* CuPbAsO4 (P-1), neutral O interstitial, 28-atom cell: PBEsol total spin moment per cell 2 Bohr magnetons, max. atomic spin moment m$_{s}$ 0.528 Bohr magnetons
* LuGe2TaO8 (I-4), N substituting for O (site 2 of 2), 1 in 16: r2SCAN total spin moment per cell 1 Bohr magnetons, max. atomic spin moment m$_{s}$ 0.637 Bohr magnetons
* monoclinic Zn$_{2}$SiF$_{8}$ (C2/m, No. 12), O-on-F substitution (OF) (2-fold site), substituted fraction x = 1/24: r2SCAN total spin moment per cell 1 Bohr magnetons, max. atomic spin moment m$_{s}$ 0.501 Bohr magnetons
* cubic Ba$_{2}$AlTaO$_{6}$ (Fm$\bar{3}$m, No. 225), neutral Ta antisite on the Al site (TaAl), 40 atoms per supercell: r2SCANh (remark: doubtful) total spin moment per cell 0.500 Bohr magnetons, max. atomic spin moment m$_{s}$ 0.210 Bohr magnetons
* SiO2 (C2/c), Cu substituting for Si (site 1 of 2), 1 in 12: PBEsol total spin moment per cell 3 Bohr magnetons, max. atomic spin moment m$_{s}$ 1.053 Bohr magnetons
* trigonal ordered InSe$_{0.75}$S$_{0.25}$ (P3m1, No. 156), neutral H interstitial defect (H$_{\mathrm{i}}$), 32 atoms per supercell: rev-vdW-DF2 (remark: doubtful: the moment doesn't fit the electron count, so bands are partly filled on this k-mesh) total spin moment per cell 0.557 Bohr magnetons, max. atomic spin moment m$_{s}$ 0.050 Bohr magnetons
* InNbO4 (P2/c), Lu substituting for Nb, 12.5% Lu: r2SCAN+rVV10 total spin moment per cell 2 Bohr magnetons, max. atomic spin moment m$_{s}$ 0.728 Bohr magnetons
* rhombohedral CdZn$_{3}$S$_{2}$Se$_{2}$ (R3m, No. 160), neutral vacant Cd site (VCd), 32 atoms per supercell: WC (remark: doubtful: the moment doesn't fit the electron count, so bands are partly filled on this k-mesh) total spin moment per cell 0.697 Bohr magnetons, max. atomic spin moment m$_{s}$ 0.084 Bohr magnetons